Calculated properties

Calculations on TlIn in R-3m with PET-OMAD-S (machine-learned potential) yield a volume of 27 Å3/atom.

Calculations on PdSn in Pnma, orthorhombic ((010) in-plane biaxial strain of +1%) with LAK yield a calculated energy gap of 0.0 eV. Experimentally, unstrained PdSn (B31, Pnma) has a band gap of 0 eV (a metal, no gap).